Simulation summary

crystal & case & method & remark & defect level (-1/-2) above EV of 4H-SiC [eV] & -1/-2 transition level below the CBM of 4H-SiC [eV] & thermodynamic transition level ε(-1/-2) relative to the valence band maximum of amorphous SiO2 [eV] & (-1/-2) charge transition level below the CBM of amorphous SiO2 [eV] \\
\hline
near-interface C_Si centre for SiO2 on the polar faces of 4H-SiC, interface model 3 & 5.1 Å into amorphous SiO2 from interface 1 (Si face, (0001), of 4H-SiC), site bonded to 4 O & HSE & one site in one model; one charge is only metastable; includes a wider rearrangement of the stack; its depth differs with its charge; this method missed its lab check & 3.84 & -0.70 & 6.50 & 0.97 \\